Q: What does r2SCAN give for L11 PtCu?
A: The mean Fermi velocity is 8.071 10⁵ m/s.

Task: estimate the r2SCAN result for hcp lutetium (P = 6 GPa) (remark: doubtful).
Answer: mean Fermi velocity 3.409 10⁵ m/s